Computed values

Rb2CO3 (dirubidium carbonate) (space group Pnma) | r²SCAN | ρ_calc 3.60 g cm⁻³ | atomization energy per atom 4.82 eV atom⁻¹ [experiment: Rb2CO3 (P21/c): density 3.47 g/cm³]
Ag2 Co1 O5 (space group C2/c) | r²SCAN | ΔHf -0.3 eV atom⁻¹